Simulation summary

wurtzite ZnO in #186, Cu_{Zn}, charge 0, spin 1/2, about Cs symmetry, nucleus: Zn with 4 O at 1.96 to 1.99 Å, 3.17 Å from the atom with the most spin | HSE (remark: its structure isn't quite that of the measured centre; the isotropic part lacks core polarization) | isotropic hyperfine coupling constant of ⁶⁷Zn: -1.25 MHz | ⁶⁷Zn anisotropic hyperfine constant b (A∥ = a + 2b): -0.28 MHz
beta-Si3N4 in P63/m, Si on N's site next to a vacancy of N, charge +1, spin 1/2, on the N site with 3 Si at a mean 1.73 Å and the N site with 3 Si at a mean 1.74 Å, about C1 symmetry, nucleus: Si with 3 N at 1.73 to 1.74 Å, 3.02 Å from the atom with the most spin | PBEsol on HSE06 geometries (remark: the isotropic part lacks core polarization) | ²⁹Si isotropic hf coupling (Axx + Ayy + Azz)/3: -277 MHz | ²⁹Si anisotropic HFCC A_aniso (A∥ = A_iso + 2A_aniso): -21.3 MHz
amorphous InGaZnO4 with a low mass density of 5.53 g cm⁻³, O atom (bonded to 1 In, 1 Ga and 2 Zn; 2.93 Å from the defect) at interstitial H (charge -1; as a hydroxyl; nearest metals Ga at 2.4 Å, Zn at 2.5 Å, In at 3.1 Å, Ga at 3.4 Å and Zn at 3.6 Å) | r²SCAN (remark: such values missed their lab check; a learned potential made the glass; metals trap two of the electrons, and in HSE06 such forms are almost never as stable as charge +1; includes a lasting rearrangement of the glass) | oxygen-17 quadrupolar coupling C_Q: -2.36 MHz | electric field gradient asymmetry parameter: 0.87
gas-phase reaction YCl2(NiPr2) → YCl2 + NiPr2 | PBE0-D3(BJ) (remark: not checked against measurements) | DH_298 (bond dissociation enthalpy): 368.2 kJ/mol | ΔrS(298 K, 1 bar): 182 J/(mol K)